Computed values

We ran PBE+D3(BJ) on a neutral Se vacancy defect (site 2 of 3) in Ga₄TeSe₃ (P3m1, no. 156) (32-atom supercell) and found that its average outward relaxation of the first-neighbor shell around the defect is -0.181 Å and its largest atomic shift in the host crystal is 0.182 Å.

When a neutral Ca-on-Ru antisite defect in CaRu₂Ge₂ (I4/mmm, no. 139) (25-atom supercell) is calculated with DFT (PBE), the average outward relaxation of the first-neighbor shell around the defect is 0.247 Å and the largest atomic shift in the host crystal is 0.247 Å.